Calculated properties

| crystal | symmetry | method | C33 [GPa] | C44 [GPa] | Poisson's ratio (Hill) | longitudinal sound velocity vl (polycrystalline) [km s⁻¹] | aggregate shear-wave velocity VS [km s⁻¹] | Debye temperature ΘD from the average sound velocity [K] |
|---|---|---|---|---|---|---|---|---|
| Y4InGaN2 | P-6m2 | r2SCAN | 165.3 | 58.29 | 0.249 | 5.402 | 3.121 | 376.8 |